DFT results

| Compound | Theory | Result |
|---|---|---|
| calcite CaCO3 | BLYP | calculated band gap 5.05 eV |
| spinel In2CdS4 | revTPSS | enthalpy of formation -0.62 eV per atom |
| kyawthuite (BiSbO4) | r²SCAN | enthalpy of formation -1.52 eV per atom |
| C15 Al2Gd | r2SCAN+rVV10 | Gd spin moment 7.34 μ_B |